monoclinic InSe (space group C2/m) / PBE+D3(BJ) / calculated energy band gap: 0.55 eV; vs lab value: InSe (γ, R3m): band gap 1.29 eV
scandium aluminate (space group R3m), +2% uniaxial strain along [11-20] / HSE06 / calculated energy band gap: 6.03 eV
titanium dioxide (space group P4$_2$/nmc) / HSEsol / calculated energy band gap: 3.86 eV; vs lab value: TiO2 (phase not stated): band gap 3.0 eV (298 K)
InGa$_3$P$_4$ (space group P-43m), on the lattice of InGa3As4 / mBJ / calculated energy band gap: 1.27 eV
CdZn$_2$O$_3$ (space group Cm), +0.75% uniaxial strain along [100] / HSE06@PBE / calculated energy band gap: 1.75 eV
GaAlPSb (space group Pmm2) / SCAN / calculated energy band gap: 0.46 eV
zinc-blende ZnTe, -1.5% biaxial strain in the (001) plane, other dimensions held / HSE06@PBE / calculated energy band gap: 2.05 eV; vs lab value: unstrained ZnTe (cubic, F-43m): band gap 2.26 eV (300 K)
strontium bromide (space group Fm-3m), on the lattice of SrCl2 / HSE06@PBE / calculated energy band gap: 5.43 eV
CrFeCoSi (space group F-43m), at 20 GPa / PBE / calculated energy band gap: 0.00 eV
Y$_2$CdZrO$_6$ (space group P2$_1$/c), +3% uniaxial strain along [100], other dimensions held / HSE06@PBE / calculated energy band gap: 3.23 eV
GaAl$_2$B$_3$N$_6$ (space group Amm2) / PBE+D3(BJ) / calculated energy band gap: 1.85 eV
A-type yttria (space group P-3m1) / HSE06 / calculated energy band gap: 5.67 eV; vs lab value: Y2O3 (Ia-3): band gap 5.6 eV (approximate)